Calculated properties

Al3BiTe6 (P-31c), (30-31) face by r2SCAN → ionization energy 5.76 eV
Sm4(HO2)(SeO4)4(OH)3·4H2O (P1) by r2SCAN+rVV10 → bulk modulus 54 GPa